DFT results

[PBEsol on HSE06 geometries] α-Al2O3 in R-3c, C on Al's site, charge +2, spin 1/2, about C1 symmetry, nucleus: O with 4 Al at 1.88 to 2.04 Å, 2.44 Å from the atom with the most spin: isotropic ¹⁷O hyperfine coupling a = -14.8 MHz, axial ¹⁷O hyperfine coupling b (A∥ = a + 2b) = -30.0 MHz, quadrupole coupling eQVzz/h of ¹⁷O = -1.34 MHz, net spin on the atom (in its Voronoi cell) = 0.186 electrons
[r2SCAN] amorphous InGaZnO4, O atom (bonded to 1 In, 1 Ga and 1 Zn; to 1 In, 2 Ga and 1 Zn without the defect; 1.81 Å from the defect) at interstitial H (charge +1; as a hydroxyl; nearest metals Zn at 2.2 Å, Zn at 2.4 Å, In at 2.5 Å, Ga at 2.7 Å and Ga at 2.8 Å) (remark: not checked against measurements; a learned potential made the glass; without the cell's charged background, about 0.2 eV higher per unit of positive charge; with the core hole its sign may differ): initial-state O 1s binding-energy shift (relative to its element's mean in the defect-free film) = -0.12 eV, initial-state O 1s binding-energy shift (relative to the same atom without the defect) = -0.31 eV
[r2SCAN+rVV10] bare copper(111), trimethylaluminium adsorbed, cell footprint 0.88 nm²: shortest distance from the molecule's Al to the surface's Cu = 2.52 Å, shortest distance from the molecule's C to the surface's Cu = 2.20 Å, elongation of the molecule's most stretched Al-C bond on adsorption = 9 %
[r2SCAN+rVV10] clean (111) surface of rhodium, N atom (in C8H24N4Ta; bonded to 2 C and Ta; N-C 1.44 Å, N-Ta 2.06 Å) of reacted Ta(NMe2)5 (split into C8H24N4Ta (on Rh) and C2H6N (on Rh)), adsorption density 1.01 nm⁻² (remark: other products may be lower): height above the adsorbate-free surface's top heavy atom = 4.3 Å
[rev-vdW-DF2] surface reaction Al(N(CH3)2)F2(ads) → AlF2(ads) + N(CH3)2(ads) on CoAl(110), Al/Co-terminated (remark: this method missed its lab check): activation barrier from the adsorbed reactant = 0.67 eV, energy of the transition state relative to the gas-phase reactant = -1.56 eV
[one-shot HSE06 on r2SCAN+rVV10 orbitals and geometries] t-HfO2 (101) slab in vacuum (P42/nmc, 5 cation layers), planes indexed in a 3.6 × 3.6 × 5.2 Å lattice, strained by +3% along both in-plane axes, bare surfaces, constrained to retain its symmetry (remark: not checked against measurements; keeps its phase only while its symmetry is held; the k-mesh can miss a band edge): ionisation energy (mean of both faces) = 7.67 eV, electron affinity (mean of both faces) = 1.73 eV, theoretical band gap (counting any surface states) = 5.93 eV
[ωB97X-D3(BJ)] gaseous GaHCl2, name: dichlorohydridogallium: harmonic wavenumber (mode 1 of 6 in ascending order) = 137 cm-1, harmonic wavenumber (mode 2 of 6 in ascending order) = 426 cm-1, harmonic wavenumber (mode 3 of 6 in ascending order) = 455 cm-1, harmonic wavenumber (mode 4 of 6 in ascending order) = 456 cm-1, harmonic wavenumber (mode 5 of 6 in ascending order) = 618 cm-1, harmonic wavenumber (mode 6 of 6 in ascending order) = 2102 cm-1
[r2SCAN+rVV10] a (001) superlattice of perovskite SrTiO3 and LaAlO3, 1 and 1 cation planes in turn, stress-free, space group P4bm (remark: not checked against measurements): mean bond length of Sr = 2.694 Å, shortest bond of Sr = 2.620 Å, effective coordination number of Sr = 11.0, largest displacement of Sr from its ideal site = 0.12 Å, mean bond length of La = 2.637 Å, shortest bond of La = 2.539 Å
[PBEsol] twin boundary on (21-32) in hcp Ru (remark: not checked against measurements): work of separation = 5.28 J/m²
[HSE06 on r2SCAN geometries] a-InZnO (In:Zn = 5:1), O atom (bonded to 4 In; 3.06 Å from the defect) at interstitial H (charge -1; as a hydroxyl; nearest metals In at 2.7 Å, In at 2.8 Å, In at 2.8 Å, In at 2.8 Å and In at 2.9 Å) (remark: such values missed their lab check; a learned potential made the glass; metals trap two of the electrons, and in HSE06 such forms are almost never as stable as charge +1; includes a lasting rearrangement of the glass): quadrupole coupling C_Q of ¹⁷O = -1.23 MHz
[DD-RSH-CAM] B-Ta2O5 in C2/c, monoclinic, substitutional Ti on the Ta site (remark: this charge state isn't settled): distance from the Ti atom to its nearest neighbour, O (charge +1) = 1.76 Å, displacement of the Ti atom from the lattice site (charge +1) = 0.21 Å, distance from the Ti atom to its nearest neighbour, O (charge -1) = 1.76 Å, displacement of the Ti atom from the lattice site (charge -1) = 0.03 Å, distance from the Ti atom to its nearest neighbour, O (charge -2) = 1.87 Å, displacement of the Ti atom from the lattice site (charge -2) = 0.05 Å
[PBE0-D3(BJ)/SMD//B3LYP-D4 with no outer waters] the aqueous conversion of [Ti(OH)3(H2O)3]⁺ (distorted octahedral, singlet) to [Ti(OH)3(H2O)2]⁺ (trigonal bipyramidal, singlet), balanced by liquid water (remark: not checked against measurements): standard Gibbs energy change at 25 °C = 12.7 kJ/mol
[r2SCAN ΔSCF] amorphous In-Ga-Zn oxide (In:Ga:Zn = 2:3:1), Ga atom (neighbours O at 1.81, 1.87 and 1.87 Å; H at 1.60 Å; nearest metal Zn at 3.04 Å; 1.6 Å from the defect) at an O vacancy holding two H (charge +2; as one H on metal and a hydroxyl; the missing O was bonded to 2 In, 1 Ga and 1 Zn; nearest metals Ga at 1.8 Å, In at 2.2 Å, Zn at 2.5 Å, In at 2.5 Å and In at 3.6 Å) (remark: not checked against measurements; a learned potential made the glass; without the cell's charged background, about 0.2 eV higher per unit of positive charge): core-level Ga 2p binding-energy shift (relative to its element's mean in the defect-free film) = 0.16 eV
[DD-r2SCAN] monoclinic ZrO2 in P21/c, monoclinic, substitutional Ru on the Zr site, spin magnetic moments of 1 and 0 μB in charge states -3 and -4, respectively, metastable in charge state -4 (remark: one charge is never the lowest (negative U); it has rearranged away from the named sites; the host also self-traps holes; such values missed their lab check): vertical emission energy if radiative (hole capture at charge -4) = 4.59 eV
[r2SCAN-D4//ωB97X-D3(BJ)] dissociative electron attachment to gas-phase NH2OH yielding HONH⁻ + H, parent molecule: hydroxylamine (remark: not checked against measurements): thermochemical threshold energy at 0 K = 3.50 eV
[HSE06] zircon-type HfSiO4, substitutional Ge on the Hf site, charge -1, spin 1/2, about C2v symmetry, nucleus: O with 1 Si at 1.63 Å, 1 Ge at 2.07 Å and 1 Hf at 2.23 Å, 2.07 Å from the atom with the most spin, mean of 2 alike (remark: this charge is never the stable one; the sign means little, as η is near 1): quadrupole coupling eQVzz/h of ¹⁷O = 4.07 MHz, field-gradient asymmetry η = 0.90
[PBEsol] otherwise hydrogen-terminated Si(110) surface, band of the antisymmetric C-H stretch of CH3 bonded to Si (2 modes per cell) at the reacting site after the step SiH3CH3(g) → SiH2CH3* + H* (at two bonded surface atoms (bare Si and bare Si)), cell covering 1.3 square nanometres (remark: not checked against measurements; the product may have lower forms): infrared intensity (per cell, field normal to the surface) = 0.8 km/mol
[LAK + Boltzmann transport with a constant mean free path] L12 Pt3Ga in Pm-3m, cubic, r2SCAN-optimized geometry (remark: the same calculation in r2SCAN missed its lab check; the lattice has imaginary phonons at 295 K in one or more functionals): apparent carrier density from the size of the mean Hall coefficient at 295 K = 2.65 ×10²² cm⁻³, Hall mobility at 295 K per nm of mean free path = 2.14 cm²/(V s)
[r2SCAN-D4//ωB97X-D3(BJ)] reaction RhClBr(g) + e⁻ → RhBr⁺(g) + Cl(g) + 2e⁻ (remark: not checked against measurements): thermochemical threshold energy at 0 K = 11.96 eV
[optB86b-vdW on r2SCAN geometries] WSi2 in I4/mmm, tetragonal, substitutional Al on the Si site (remark: not checked against measurements; may not be converged with the cell's size): solution energy (against bulk Al and bulk Si) = -0.08 eV
[HSE06 on r2SCAN geometries] a-InGaO (In:Ga = 3:1), O atom (neighbours Ga at 1.89 Å (which has 4 O), In at 2.12 Å (5 O), In at 2.35 Å (7 O), In at 2.48 Å (6 O); 2.51 Å from the defect) at interstitial H (charge -1; as H on metal; nearest metals In at 1.8 Å, In at 1.9 Å, Ga at 2.8 Å, Ga at 3.2 Å and In at 3.5 Å) (remark: such values missed their lab check; a learned potential made the glass; usually not the lowest form at this charge): quadrupole coupling C_Q of ¹⁷O = 3.11 MHz, field-gradient asymmetry η = 0.52
[r2SCAN on r2SCAN+rVV10 geometries] amorphous SiO2 with 4.1 OH per nm², N atom (in a molecule with no bond to the surface; bonded to H, C and Si) of intact adsorbed SiH2(NHtBu)2, coverage 0.69 per nm² (remark: one small patch, and a learned potential made the glass; the surface is metastable, as it has a lower form): Bader charge of N (ground state) = -1.59 e, Bader charge of N (with the core hole, counting its charge) = -1.39 e, adsorbate's gain of Bader electrons with the core hole (which overstates the charge transfer) = 0.07
[rev-vdW-DF2//r2SCAN+rVV10] wurtzite-type CoO(0001) surface with a bridging OH coverage of 5.7 nm⁻² (model of the native oxide of Co), reaction O-H* + MoO2Cl2 → O-MoO2Cl* + HCl at a full inhibitor layer of acetic acid (bound by AcOH + OH* → C2H3O2* + H2O; 5.7 per nm²), less one molecule per cell,, cell footprint 1.40 nm² (remark: not checked against measurements; a higher saddle may lie on the way; this method nearly closes the oxide's gap): transition-state energy (relative to the separated reactants) = -0.87 eV, activation barrier (from the adsorbed state) = 0.75 eV, shift of the transition-state energy by the inhibitor (inhibited less uninhibited surface, each at its best site) = 0.40 eV
[rev-vdW-DF2] atomic Sc adsorbed on Al/Sc-terminated Al3Sc(111) precovered with 10.3 N per nm², 1.16 nm² cell (remark: the surface itself rearranges; may include a further rebuilding of the surface): shortest bond from adsorbate Sc to surface Al = 2.75 Å
[HSE06] CrB-type YGe in Cmcm, orthorhombic, r2SCAN-relaxed structure, c < a < b: product ρλ of resistivity and mean free path (constant mean free path, along a) = 71.6 ×10⁻¹⁶ Ω m², product ρλ of resistivity and mean free path (constant mean free path, along b) = 34.7 ×10⁻¹⁶ Ω m², product ρλ of resistivity and mean free path (constant mean free path, along c) = 8.34 ×10⁻¹⁶ Ω m², product ρλ of resistivity and mean free path (constant mean free path, from the conductivity's mean over directions) = 18.4 ×10⁻¹⁶ Ω m²
[B2GP-PLYP-D3(BJ)//ωB97X-D3(BJ)] gas-phase dissociative ionization e⁻ + BH(OEt) → BH + OEt⁺ (rearranged) + 2 e⁻ (remark: not checked against measurements): thermochemical threshold energy at 0 K = 11.49 eV
[r2SCAN+rVV10] polar orthorhombic (Pca21) ZrO2 with Ca on 3.12% of the cation sites and compensating vacancies on 1.56% of the O sites, (001) film at -3% biaxial strain, one quasi-random Zr31CaO63 cell, single domain, axis 1 the long one and 3 along the polarization as counted from fluorite (remark: not checked against measurements; functionals disagree widely): piezoelectric constant d33,f of a clamped film (along its normal) = -1.31 pm/V
[PBE0-D3(BJ)/SMD//B3LYP-D4] aqueous-phase reaction between Si(OH)2(NH2)2 and H3PO4 giving Si(OH)2(NH2)(OP(O)(OH)2) and NH3, solutes in molecular (undissociated) form, 1 M in pure water, implicit solvation only (remark: checked against only a few measurements): Gibbs energy of reaction at 25 °C = -55.2 kJ/mol
[scalar-relativistic r2SCAN] an isolated pair of neutral Si and In atoms, lowest electronic state found, positive if the In end is positive: dipole moment (0.25 Å apart) = -1.88 D, dipole moment (0.3 Å apart) = -0.96 D, dipole moment (0.35 Å apart) = -1.11 D, dipole moment (0.4 Å apart) = -1.08 D, dipole moment (0.45 Å apart) = 1.49 D, dipole moment (0.5 Å apart) = 1.51 D
[PBEsol] C54 TiSi2, O interstitial, in the most stable geometry along its diffusion pathway (remark: a rival form or path lies close; not checked against measurements): lowest principal value of the elastic dipole (positive if it expands the crystal) = 0.6 eV, middle principal value of the elastic dipole (positive if it expands the crystal) = 9.5 eV, highest principal value of the elastic dipole (positive if it expands the crystal) = 15.3 eV
[r2SCAN+rVV10//rev-vdW-DF2] IrSi(011) surface step from H2O* + Cl* to HCl* + OH* (terminating layer Si, crystal axes b < a < c) (remark: not checked against measurements): reaction energy (each species adsorbed separately) = 0.63 eV
[HSE06-D3(BJ)//r2SCAN+rVV10] tetragonal SrTiO3(001) exposing a bare TiO2 surface plane, etch step SF4(g) → F (on 1 Ti) + SF3 (on 1 O and 1 Ti) (SF4 breaking its S-F bond), simulation cell with a 1.21 nm² cross-section parallel to the surface (remark: not checked against measurements): reaction energy (from the separated reactants to the product) = -1.94 eV